DFT results

rev-vdW-DF2 gives Sn3CdO4 [P3m1] an electron effective mass of 0.41 m_e.